First-principles data

Compound & System & Theory & Remark & Result \\
\hline
neutral Se atom interacting with a neutral Hg atom in vacuum & ΔE = E_pair − ΣE_atom, lowest electronic state identified & scalar-relativistic ωB97M-V & not checked against measurements & interatomic potential energy U(r) at r = 0.8 Å 596.5 eV; interatomic potential energy U(r) at r = 0.9 Å 366.5 eV; interatomic potential energy U(r) at r = 1 Å 226.6 eV; interatomic potential energy U(r) at r = 1.1 Å 141.5 eV; interatomic potential energy U(r) at r = 1.2 Å 89.47 eV; interatomic potential energy U(r) at r = 1.3 Å 57.03 eV \\
SiH2Cl2 adsorbed on Ir(111), with a quarter layer of O in fcc hollows (2×2) & coverage 0.98 per nm², reacted: split into SiHCl (on Ir and O), OH (with O from the surface, unbound) and Cl (on Ir), 1 Si-H and 1 Si-Cl bonds opened & r²SCAN+rVV10 & not checked against measurements; other products may be lower & E_ads for reactive adsorption from the gas phase (negative if exothermic) -3.30 eV \\
Al₀.₆₇Sc₀.₃₃N (wurtzite, compensated vacancies, cation sites 2.08% vacant, N sites 2.08% vacant) & zero external stress, random alloy modelled by one Al₃₁Sc₁₆N₄₇ SQS & DFT-HSE06 & this method missed its lab check & theoretical energy band gap (counting any defect levels) 2.51 eV \\
V_O in low-density a-InGaZnO₄ (5.24 g/cm³) & - & HISS & a learned potential made the glass; not checked against measurements & standard deviation among sites of the lowest single-hop migration barrier of the vacancy, charge state +2 0.33 eV \\
pristine (0001) facet of α-phase Al₂O₃ & surface Al atom (bonded to 3 O, and to N of the adsorbate; 0.3 Å above the adsorbate-free surface's top heavy atom) beside intact adsorbed SiH2(NHtBu)2, θ = 0.73 nm⁻² & r²SCAN on r²SCAN+rVV10 geometries & partly dissociated, with a bond stretched by over 18%; a bond of the surface opens & ground-state q_Bader(Al) 2.46 e; net Bader charge of the core-ionized aluminum atom, core-hole charge included 2.92 e \\
the gas-phase dissociative electron attachment e⁻ + InMe2F → InMe2⁻ + F & - & ωB97M-V//ωB97X-D3(BJ) & not checked against measurements & thermochemical threshold E_th(0 K) 4.00 eV \\
second intermediate in the aqueous cleavage of the Hf-N bond of Hf(NH2)3-NHHf(NH2)3 (a cluster model of a nitrogen-rich nitride of Hf) by H3PO4 & 3 further explicit waters, etchant at 1 mol/L, a path on which the metal first binds the new group; at this point: with the bond whole and a new group other than water on the metal & B3LYP-D4/C-PCM & - & Hf(central)–N(leaving) bond length 2.272 Å \\
surface reaction CNH(ads) → NH(ads) + C(ads) on Si-terminated C49-TiSi₂(021) (indexed with a < c < b) & - & r²SCAN+rVV10//rev-vdW-DF2 & the same calculation in rev-vdW-DF2 missed its lab check & activation energy from the adsorbed reactant 0.75 eV \\